1. argutite (germanium oxide), -2.4% uniaxial strain parallel to [001]: PBE0@PBE calculated lowest direct bandgap 4.461 eV [measured: unstrained GeO2 (rutile, P42/mnm): band gap = 4.68 eV]
2. Pb₂TiSnO₆ (I4mm, no. 107): DFT-PBE calculated lowest direct bandgap 2.675 eV